DFT results

When the gas-phase reaction Sn(OEt)4 + H2S → Sn(OEt)3(SH) + EtOH is calculated with r2SCAN-D4//PBE0-D3(BJ) (remark: not checked against measurements), the molar enthalpy of reaction, Δ_rH_m, at 298 K is -32.6 kJ mol⁻¹.

When the gas-phase reaction Al(CH3CH(CH3)O)(CH3)2 + Si(NH2)4 → Al(NHSi(NH2)3)(CH3CH(CH3)O)(CH3) + CH4 (second reactant: a molecular model of an amino group; surface modeled: silicon nitride) is calculated with ωB97M-V//ωB97X-D3(BJ) (remark: not checked against measurements; the new group bends back onto the metal, which a surface may not allow), the H(products) − H(reactants) at 298 K is -156.5 kJ mol⁻¹, the Gibbs free energy change for the reaction at 100 °C and 1 bar is -132.7 kJ mol⁻¹, the Gibbs free energy change for the reaction at 200 °C and 1 bar is -126.1 kJ mol⁻¹, the Gibbs free energy change for the reaction at 300 °C and 1 bar is -119.2 kJ mol⁻¹ and the Gibbs free energy change for the reaction at 400 °C and 1 bar is -112.3 kJ mol⁻¹.

When the gas-phase reaction Pt(CH3)3Cp → Pt(CH3)2Cp + CH3 is calculated with RPBE//PBE0-D3(BJ) (remark: not checked against measurements), the 298 K enthalpy of reaction is 175.2 kJ mol⁻¹.

When the gas-phase reaction WOI4 → WI4 + O is calculated with ωB97M(2)//PBE0-D3(BJ) (remark: not checked against measurements), the 298 K enthalpy of reaction is 563.7 kJ mol⁻¹.

When the gas-phase reaction TaF4(NEtMe) → TaF4(NHMe) + C2H4 is calculated with CCSD(T)//PBE0-D3(BJ) (remark: not checked against measurements), the molar enthalpy of reaction, Δ_rH_m, at 298 K is 74.4 kJ mol⁻¹.

When the gas-phase reaction Mg(NEt2)2 → Mg(NHEt)(NEt2) + C2H4 is calculated with ωB97M-V//PBE0-D3(BJ) (remark: not checked against measurements), the molar enthalpy of reaction, Δ_rH_m, at 298 K is 83.8 kJ mol⁻¹, the G(products) − G(reactants) at 298 K and 1 bar is 31 kJ mol⁻¹, the G(products) − G(reactants) at 500 K and 1 bar is -6 kJ mol⁻¹ and the G(products) − G(reactants) at 700 K and 1 bar is -43 kJ mol⁻¹.

We ran ωB97M-V//PBE0-D3(BJ) on the gas-phase reaction BH2N(CH3)2 → CH3NCH2 + BH3 (remark: not checked against measurements) and found that its 298 K enthalpy of reaction is 260.4 kJ mol⁻¹.

When RuO4 + HI → RuO3(OH)I (addition, gas phase) is calculated with PW6B95-D3(BJ)//ωB97X-D3(BJ) (remark: not checked against measurements; a species has a lower, rearranged form), the H(products) − H(reactants) at 298 K is 53.1 kJ mol⁻¹.

We ran ωB97M-V//PBE0-D3(BJ) on the gas-phase reaction NiI2 → NiI + I (remark: not checked against measurements; spin-orbit coupling is treated only roughly) and found that its 298 K enthalpy of reaction is 210.0 kJ mol⁻¹.

When the gas-phase reaction CH3C(CH2)NCH2 → CH3CCH + CH2NH is calculated with r2SCAN-D4//PBE0-D3(BJ) (remark: not checked against measurements), the 298 K enthalpy of reaction is 160.5 kJ mol⁻¹.

When the gas-phase reaction BHCl2 → BCl2 + H is calculated with r2SCAN-D4//PBE0-D3(BJ) (remark: not checked against measurements), the 298 K enthalpy of reaction is 414.4 kJ mol⁻¹.

We ran CCSD(T)//PBE0-D3(BJ) on the gas-phase reaction Mg(NHtBu)2 → Mg(NH2)(NHtBu) + Me2C=CH2 (remark: not checked against measurements) and found that its molar enthalpy of reaction, Δ_rH_m, at 298 K is 63.3 kJ mol⁻¹.

We ran PBE0-D3(BJ) on the gas-phase reaction Hf(NMe2)3(O2CH) → HfH(NMe2)3 + CO2 (remark: not checked against measurements) and found that its molar enthalpy of reaction, Δ_rH_m, at 298 K is 174.6 kJ mol⁻¹ and its reaction entropy at a temperature of 298 K and a pressure of 1 bar is 142 J/(mol K).

When the gas-phase reaction SiMe3(NHtBu) → SiMe3(NH2) + Me2C=CH2 is calculated with ωB97M-V//PBE0-D3(BJ) (remark: not checked against measurements), the molar enthalpy of reaction, Δ_rH_m, at 298 K is 60.7 kJ mol⁻¹, the G(products) − G(reactants) at 298 K and 1 bar is 5 kJ mol⁻¹, the G(products) − G(reactants) at 500 K and 1 bar is -35 kJ mol⁻¹ and the G(products) − G(reactants) at 700 K and 1 bar is -75 kJ mol⁻¹.

When the gas-phase reaction BH2N(CH3)2 → BH2N(CH2)(CH3) + H is calculated with CCSD(T)//PBE0-D3(BJ) (remark: not checked against measurements), the 298 K enthalpy of reaction is 393.8 kJ mol⁻¹.

When the gas-phase ligand exchange Ni(CH2CHCH2)Cp + AlI3 → NiCpI + Al(CH2CHCH2)I2 is calculated with CCSD(T)//ωB97X-D3(BJ) (remark: not checked against measurements; a large T1 diagnostic), the H(products) − H(reactants) at 298 K is 88.1 kJ mol⁻¹.

We ran r2SCAN-D4//PBE0-D3(BJ) on the gas-phase reaction Sc(OiPr)3 + NH3 → Sc(NH2)(OiPr)2 + iPrOH (remark: not checked against measurements) and found that its molar enthalpy of reaction, Δ_rH_m, at 298 K is 76.3 kJ mol⁻¹.

We ran ωB97M-V//PBE0-D3(BJ) on the gas-phase reaction ScCp3 + HF → ScCp2F + CpH (remark: not checked against measurements) and found that its molar enthalpy of reaction, Δ_rH_m, at 298 K is -99.3 kJ mol⁻¹, its G(products) − G(reactants) at 298 K and 1 bar is -118 kJ mol⁻¹, its G(products) − G(reactants) at 500 K and 1 bar is -130 kJ mol⁻¹ and its G(products) − G(reactants) at 700 K and 1 bar is -141 kJ mol⁻¹.

When the gas-phase reaction TaI4 → TaI3 + I is calculated with optB88-vdW//PBE0-D3(BJ) (remark: not checked against measurements), the 298 K enthalpy of reaction is 309.3 kJ mol⁻¹.

When the gas-phase reaction SiH(NMe2)3 + NH3 → Si(NH2)(NMe2)3 + H2 is calculated with ωB97M-V//PBE0-D3(BJ), the molar enthalpy of reaction, Δ_rH_m, at 298 K is -56.1 kJ mol⁻¹, the G(products) − G(reactants) at 298 K and 1 bar is -48 kJ mol⁻¹, the G(products) − G(reactants) at 500 K and 1 bar is -43 kJ mol⁻¹ and the G(products) − G(reactants) at 700 K and 1 bar is -41 kJ mol⁻¹.

When the gas-phase reaction Si(OCH3)3(CH2CH2CH3) + cyclo[NHSiH2NHSiH2] → Si(OCH3)2(CH2CH2CH3)(cyclo[NSiH2NHSiH2]) + CH3OH (second reactant: a molecular model of a silazane ring of two Si; surface modeled: silicon nitride) is calculated with PW6B95-D3(BJ)//ωB97X-D3(BJ) (remark: not checked against measurements; a structure keeps a stray imaginary mode), the H(products) − H(reactants) at 298 K is 13.9 kJ mol⁻¹.

When the gas-phase reaction Ni(CH2CHCH2)2 → Ni(CH2CHCH2) + CH2CHCH2 is calculated with r2SCAN+rVV10//PBE0-D3(BJ) (remark: not checked against measurements), the 298 K enthalpy of reaction is 359.2 kJ mol⁻¹.

When the gas-phase ligand-exchange reaction TiF4 + SiH(CH3)3 → TiHF3 + SiF(CH3)3 is calculated with PW6B95-D3(BJ)//ωB97X-D3(BJ) (remark: not checked against measurements), the H(products) − H(reactants) at 298 K is 41.7 kJ mol⁻¹.

We ran r2SCAN-D4//PBE0-D3(BJ) on the gas-phase reaction Al(acac)I2 → Al(CH3C(O)CHC(CH2)O)I2 + H (acac: acetylacetonate) (remark: not checked against measurements) and found that its 298 K enthalpy of reaction is 369.3 kJ mol⁻¹.